According to rev-vdW-DF2, SiClCH3 adsorbed on Co/Si-terminated CoSi2(110) has an adsorbate net charge from Bader charge analysis of 0.14 e, a work function change upon adsorption at one adsorbate per 1.21 nm² of -0.21 eV and an upper end of the adsorbate's harmonic vibrational spectrum of 3032 cm⁻¹.